{"compound": "Mg4ZrAg5(110) surface", "space_group": "P4/mmm, tetragonal", "system": "8.9 Å thick", "method": "AM05", "work function φ [eV]": 3.52}
{"compound": "B8 aluminum phosphide", "method": "MS-PBEl", "remark": "doubtful", "electronic density of states near the Fermi level (within about 0.4 eV) [states/eV per atom]": 0.178}
{"compound": "tetragonal yttrium oxychloride(100) surface", "system": "3.9 Å thick", "method": "HSE06@PBE", "E_vac − E_CBM [eV]": 1.85}
{"compound": "Sc5MoN6", "space_group": "C2/m", "system": "P substituting for N (site 2 of 2), 1 in 18", "method": "vdW-DF3-opt1", "electronic density of states near the Fermi level (within about 0.4 eV) [states/eV per atom]": 0.373}
{"compound": "La2Ag3CuAl4", "space_group": "P-4m2, tetragonal", "system": "neutral Cu_Ag center (4-fold site), 40-atom simulation cell", "method": "MS-B86bl", "electronic density of states near the Fermi level (within about 0.4 eV) [states/eV per atom]": 0.627}
{"compound": "Hf2CuSi4(001) surface", "space_group": "Cmcm, orthorhombic", "system": "7.3 Å thick", "method": "DFT (r2SCAN)", "work function φ [eV]": 4.33}
{"compound": "Rb2Sb2Al2O7", "space_group": "P-3m1, trigonal", "system": "H_O center (5-fold site), 1 of 14 replaced", "method": "PBEsol+SOC", "total spin moment ms of the cell [Bohr magnetons]": 0.999, "maximum local spin moment [Bohr magnetons]": 0.279, "maximum absolute local orbital moment [Bohr magnetons]": 0.014}
{"compound": "MnFe4Al3", "space_group": "P4/mmm, tetragonal", "system": "Zn_Al center (8-fold site), 1 of 12 replaced", "method": "DFT (r2SCAN)", "electronic density of states near the Fermi level (within about 0.4 eV) [states/eV per atom]": 0.956, "spin polarization ratio near the Fermi energy [%]": -36.99, "total spin moment ms of the cell [Bohr magnetons]": 28.98, "maximum local spin moment [Bohr magnetons]": 2.037}
{"compound": "YNi2GeP", "space_group": "I4mm, tetragonal", "method": "DFT-PBEsol", "electronic density of states near the Fermi level (within about 0.4 eV) [states/eV per atom]": 0.516}
{"compound": "In7Al", "space_group": "Fm-3m", "system": "neutral In vacancy (next to 12 In), 32-atom cell", "method": "DFT (r2SCAN)", "average displacement of first-nearest-neighbor atoms away from the defect site [Å]": -0.104, "largest host-atom relaxation distance [Å]": 0.104}
{"compound": "MgBeSe2", "space_group": "I-42d, tetragonal", "method": "DFT-PBEsol", "remark": "without LO-TO splitting", "highest optical phonon frequency at Γ [cm^-1]": 508}
{"compound": "Nb4AlB(101) surface", "space_group": "P4/mcc, tetragonal", "system": "3.9 Å thick", "method": "DFT (r2SCAN)", "average distance from each atom to its closest neighbor [Å]": 2.347, "slab thickness between the outermost nuclei [Å]": 2.577, "closest atom–atom distance [Å]": 1.838}
{"compound": "Co2PdNi2(10-11) surface", "space_group": "R-3m, rhombohedral", "system": "6.6 Å thick", "method": "DFT-PBEsol", "electronic density of states near the Fermi level (within about 0.2 eV) [states/eV per atom]": 1.544, "spin polarization ratio near the Fermi energy [%]": -73.58, "maximum local spin moment [Bohr magnetons]": 1.903}
{"compound": "Fe8Si", "space_group": "I4/mmm", "system": "(101) surface, 9.3 Å film", "method": "hybrid DFT (HSE06)", "electronic density of states near the Fermi level (within about 0.2 eV) [states/eV per atom]": 0.349, "spin polarization ratio near the Fermi energy [%]": -33.39, "maximum local spin moment [Bohr magnetons]": 3.143}
{"compound": "GaB4P5", "space_group": "Imm2, orthorhombic", "system": "neutral F_i center, 30-atom simulation cell", "method": "DFT (r2SCAN)", "largest host-atom relaxation distance [Å]": 0.741}
{"compound": "ScNi2Ga", "space_group": "Fm-3m", "system": "neutral Sc vacancy, 32-atom cell, from the pure elements", "method": "DFT-PBEsol", "formation energy [eV]": 3.09}
{"compound": "KAg2PSe4", "space_group": "I-42m", "system": "(100) surface, 6.8 Å film", "method": "hybrid DFT (HSE06)", "computed band gap Eg [eV]": 2.22}
{"compound": "Mo2SeS3", "space_group": "Pm, monoclinic", "method": "DFT (LDA)", "V/N [Å³ per atom]": 17.5}
{"compound": "Fe3Pd5", "space_group": "Cmmm, orthorhombic", "method": "DFT-PBEsol", "electronic density of states near the Fermi level (within about 0.4 eV) [states/eV per atom]": 0.854, "spin polarization ratio near the Fermi energy [%]": -57.87, "maximum local spin moment [Bohr magnetons]": 3.130}
{"compound": "RuFeRhGa(110) surface", "space_group": "F-43m, cubic", "system": "4.2 Å thick", "method": "DFT (r2SCAN)", "electronic density of states near the Fermi level (within about 0.2 eV) [states/eV per atom]": 0.662, "spin polarization ratio near the Fermi energy [%]": -32.28, "maximum local spin moment [Bohr magnetons]": 3.335}
{"compound": "Li2NiO2", "system": "film, in (0001) orientation,, ca. 10 Å thick, outermost lithium exchanged for copper", "method": "DFT-PBEsol", "average distance from each atom to its closest neighbor [Å]": 1.993, "geometric thickness (center to center of the outermost atoms) [Å]": 9.135, "nearest-neighbour distance from a substitution site to the rest of the slab [Å]": 2.033}
{"compound": "Sc5In2AlN8", "space_group": "C222", "system": "neutral Sc vacancy (site 4 of 4), 48-atom cell, from the pure elements", "method": "r²SCAN+rVV10", "formation energy [eV]": 9.85}
{"compound": "CuInTe2", "space_group": "I-42d", "system": "Pb substituting for Cu, 1 in 8", "method": "OFR2", "remark": "doubtful: it includes the strain energy of another functional's geometry", "energy of substitution [eV]": 1.03}
{"compound": "Ge7S2Se4Te", "space_group": "R3m, rhombohedral", "system": "As_Te center, 1 of 4 replaced", "method": "MACE-MPA-0 (machine-learned potential)", "energy of substitution [eV]": 0.37}